Simulation summary

harmonic transition-state theory on rev-vdW-DF2 run on AlCl₃* dissociation to AlCl₂* + Cl* at the (0001) surface of ruthenium (remark: this method missed its lab check on barriers; it probably has a faster way to split; no saddle, as the path falls straight to the products) finished: base-10 logarithm of the forward reaction rate constant in s⁻¹ at 200 °C = 13.0, base-10 logarithm of the forward reaction rate constant in s⁻¹ at 300 °C = 13.1, base-10 logarithm of the forward reaction rate constant in s⁻¹ at 400 °C = 13.1, log₁₀(k_−1/s⁻¹), reverse step, per site with θ = 1 for each reacting adsorbate, T = 300 °C = 9.7, log10 of the reactive sticking coefficient at 300 °C = 0.0